DD-r2SCAN run on 4H-SiC, vacancy–fluorine complex (Vac_C–F_C), on the quasi-cubic site of C and the quasi-cubic site of C, net spin 1 μB at charge 0 and 0 μB at charge -1 (remark: the carrier changes its orbital on the way; one vibration describes it poorly; such barriers missed their lab check, and real ones can be far lower) finished: activation barrier for capture of a hole at charge -1, Marcus model = 1.12 eV
r2SCAN meta-GGA run on Ni2Al3 (P-3m1, No. 164), manganese at the aluminum position (Mn_Al), the lowest of the inequivalent sites finished: partial charge on manganese from Bader analysis = 0.51 e, magnetic moment on the Mn atom = 3.82 μ_B, relaxation volume ΔV_rel = 1.5 Å3, shortest manganese-nickel distance = 2.47 Å, shortest manganese-aluminum distance = 2.70 Å
r2SCAN meta-GGA run on non-crystalline In-Zn oxide of metal composition In:Zn = 1:2, Zn atom (bonded to 4 O; 3.51 Å from the defect) at an O vacancy with one H 2.4 Å away (charge -1; as H on metal; the missing O was bonded to 2 In and 2 Zn; the metals nearest to the vacant site are In at 1.8 Å, Zn at 2.2 Å, In at 2.4 Å, Zn at 2.4 Å and Zn at 3.5 Å) (remark: such values missed their lab check; a learned potential made the glass; it may ionize in a larger cell; metals trap two of the electrons, and in HSE06 such forms are almost never as stable as charge +1) finished: C_Q (e²qQ/h) of ⁶⁷Zn = -15.5 MHz, EFG asymmetry parameter η = 0.47
PBEsol at r2SCAN's lattice run on GaN, nitrogen–scandium complex (N_i–Sc_Ga), charge 0, C1 but nearly Cs symmetry, local vibrational mode: the highest of 3, mainly a stretch of N-N finished: harmonic frequency ω = 1283 cm-1